First-principles data

compound	space group	system	functional	remark	result
pristine platinum (111) substrate	-	O atom (bonded to 3 Pt of the surface) of reacted O3 (split into O2 (on Pt) and O (on Pt)), θ = 0.94 nm⁻²	PBEsol ΔSCF on r²SCAN+rVV10 geometries	not checked against measurements; other products may be lower	O 1s XPS BE shift (ref. O bonded to O in O₃ gas, adsorbate-free surface WF added) -5.68 eV
OH/H-terminated Si₀.₅Ge₀.₅(100) (OH on Si and H on Ge of each dimer, alternating sides along the row)	-	surface Ge atom (bonded to H and 2 Ge, and to C of the adsorbate; 1.5 Å below the adsorbate-free surface's top heavy atom) beside reacted hexafluorobutadiene (inserted into a surface Ge-Si bond), θ = 0.82 nm⁻²	r²SCAN on r²SCAN+rVV10 geometries	one random arrangement of the alloy; other products may be lower	Bader charge on Ge in the ground state 0.59 e; Bader atomic charge q(Ge) in the core-hole final state, hole charge counted 0.39 e
Ti-O bond breaking by F⁻(aq) in TiO₂ modeled as a Ti(OH)₃-OTi(OH)₃ cluster	-	6 additional explicit water molecules, 1 M etchant, alternative to the lowest pathway found, incoming group binds to the metal first	PBE0-D3(BJ)/SMD//B3LYP-D4	this method missed its lab check; the metal has fewer neighbors than in many solids, so may react far more easily than its film; the metal may hold too few waters; ωB97M-V's barriers on metals are below measured ones; forms with a further bridge, which can be much lower, were left out	Gibbs free energy barrier at 25 °C (largest rise from the reactants or any preceding minimum) 41.3 kJ/mol
uncoated rutile-phase TiO₂(110)	-	ordered monolayer of the phosphonic acid C2H7O3P (R-PO(OH)2 → RPO3H* + H*, R = ethyl, H* on a surface anion), coverage 2.61 molecules nm⁻², 1 per surface cell	optB88-vdW on rev-vdW-DF2 geometries	this kind of calculation missed its lab check; sensitive to the slab's thickness; such changes were mostly too negative	coating-induced work function change Δφ from the vacuum level shift under flat-band conditions -1.46 eV
amorphous-phase ZnSnO₃	-	reaction Zn-O + H2O → Zn-OH + H-O of one molecule with one Zn-O bond, at one 1.98 Å bond picked for a low product, with the attacked Zn bonded to 5 O, and the leaving O to 2 Zn and 2 Sn at angles of 94°, 102° and 108° to the bond, at the transition state	r²SCAN+rVV10	a learned potential made the glass; other bonds change too; the attacked bond doesn't fully break	Bader effective charge of the Zn being attacked 1.30 e; leaving O Bader charge -1.30 e; atoms-in-molecules (AIM) net charge of the molecule's oxygen -1.31 e; Bader charge on the transferred H atom 0.59 e
Ge(001)-(2×1) with no spectator adsorbates around the reaction site	-	reaction CH3* → CH2* + H* (decomposition of an adsorbed fragment; the group's H moves to a surface Ge atom that is bonded to its site, and its C atom bonds to a surface Ge atom that is bonded to its site) at neighbouring atoms of two dimers in one row (Ge-CH3 and Ge-H), 2.56 nm² slab cell	r²SCAN+rVV10	-	d(H–Ge) at the TS (bond formed) 1.62 Å; d(C–Ge) at the TS (bond formed) 2.38 Å; transition-state interatomic distance of the C–H bond broken in the reaction 1.67 Å; lower bound on the TS imaginary frequency 937 cm⁻¹
single Ag adatom on clean Si(100)-p(2×2) with buckled dimers	-	-	HSE06//r²SCAN+rVV10	the same calculation in r2SCAN+rVV10 missed its lab check on barriers	activation energy for adatom hopping along the easiest direction 0.332 eV; Ed (hopping, second easiest direction) 0.626 eV
wurtzite Al0.67Sc0.33N with Zn on 8.33% of the cation sites and Si on 8.33% of the cation sites	-	stress-free, one quasi-random Al24Sc16Si4Zn4N48 cell, uniform polarization reversal through the layered hexagonal structure	DFT (LDA)	not checked against measurements	barrier height for polarization switching 75.2 meV per formula unit; end-point energy difference of the switching path (final minus initial) at fixed dopant arrangement 3.6 meV per formula unit; spontaneous polarisation along c, taken as half the switched charge 111.5 μC cm⁻²
SiO₂ on strain-free, (001)-oriented Si₀.₇₅Ge₀.₂₅	-	Ge atom (bonded to 3 Si at 2.34 to 2.42 Å; 0.0 Å from the defect's centre; 0.6 Å into the Si0.75Ge0.25 from the interface) at a Ge dangling bond (backed by three Si) (charge 0; spin moment 1 μB; 0.6 Å into the Si0.75Ge0.25 from the interface) in a stack	DFT-HSE06	one small model of the interface; the alloy is an ordered stand-in	ground-state intrinsic atomic orbital (IAO) charge on the germanium atom -0.09 e
IGZO (InGaZnO₄)	P2/m	substitutional Re impurity at the Ga site, Ga and Zn ordered in rows, charge +1, spin 3/2, about C1 symmetry, nucleus: In with 6 O at 2.13 to 2.25 Å, 3.7 Å from the atom with the most spin	r²SCAN on HSE06 geometries	-	spin-up minus spin-down electron count in the atom's Voronoi cell 0.007 electrons
amorphous mixed oxide of indium, gallium and zinc in the atomic proportions 1:3:2	-	O atom (neighbours Ga at 1.84 Å (which has 3 O), Ga at 1.89 Å (4 O), Zn at 2.01 Å (4 O); 1.87 Å from the defect) at an O vacancy with one H 3.8 Å away (charge -1; as H on metal; the missing O was bonded to 3 Ga; the metals nearest to the vacant site are Ga at 1.4 Å, In at 2.1 Å, Zn at 2.4 Å, Ga at 3.3 Å and Ga at 3.4 Å)	DFT-r2SCAN	not checked against measurements; a learned potential made the glass; metals trap two of the electrons, and in HSE06 such forms are almost never as stable as charge +1; without the cell's charged background, about 0.2 eV higher per unit of positive charge; with the core hole its sign may differ	O 1s binding energy shift in the initial-state approximation, relative to the O mean in the pristine film -0.25 eV; O 1s binding energy shift without final-state effects, relative to the same atom in the absence of the defect -0.83 eV
single Pb atom on Se-deficient freestanding monolayer 1H-WSe₂, two neighbouring Se atoms removed from the top surface	-	-	rev-vdW-DF2 on r²SCAN+rVV10 geometries	not checked against measurements	through-layer migration barrier for an atom landing on the upper face, relative to its landing site 5.73 eV; Eb(bottom→top) through the sheet, referenced to the landing site 3.67 eV